compound; case; theory; remark; quadrupolar coupling C_Q(²H) [MHz]; quadrupole asymmetry parameter η
InGaZnO4 with an amorphous structure; "H atom (neighbours In at 1.89 Å (which has 5 O), In at 2.01 Å (4 O); nearest O at 2.58 and 2.60 Å) at an O vacancy holding two H (charge 0; as two H on metals; the missing O was bonded to 3 In and 1 Zn; nearest metals Zn at 1.9 Å, In at 2.2 Å, In at 2.2 Å, In at 2.3 Å and Zn at 3.0 Å)"; HSE06 on r2SCAN geometries; "such values missed their lab check, which had only other elements; a learned potential made the glass"; 0.055; 0.18